Calculated properties

formula  space group  case  method  result
B₂O₆SbTl  #148  -  PBEsol  crystal density 5.53 g cm⁻³
Br₆CdGa₂I₂  #147  -  rev-vdW-DF2  crystal density 4.15 g cm⁻³; decomposition energy (negative if stable) 58 meV/atom
LaPuZn₂  #123  -  r²SCAN  crystal density 8.69 g cm⁻³; cohesive energy 2.81 eV atom⁻¹; Fermi-level density of states 0.882 per eV per atom
As₄Rh₆Th  #187  -  r²SCAN  crystal density 10.90 g cm⁻³; decomposition energy (negative if stable) 27 meV/atom; cohesive energy 5.29 eV atom⁻¹; Fermi-level density of states 0.47 per eV per atom
GeLaSi  #109  -  r²SCAN  crystal density 5.77 g cm⁻³; decomposition energy (negative if stable) 33 meV/atom; cohesive energy 4.86 eV atom⁻¹; Fermi-level density of states 0.48 per eV per atom
ordered Rb₀.₅Na₀.₅TaO₃  #38  no spin  r²SCAN  crystal density 7.39 g cm⁻³; cohesive energy 6.33 eV atom⁻¹
Hg₃In₂Se₆  #157  -  optB86b-vdW  crystal density 6.68 g cm⁻³; decomposition energy (negative if stable) 35 meV/atom
AuPtY₂  #225  -  PBEsol  crystal density 11.04 g cm⁻³; Fermi-level density of states 0.69 per eV per atom